DFT results

rVV10 gives Ge2VBiS5 [P3m1, trigonal] a mean atomic volume of 22 Å^3/atom.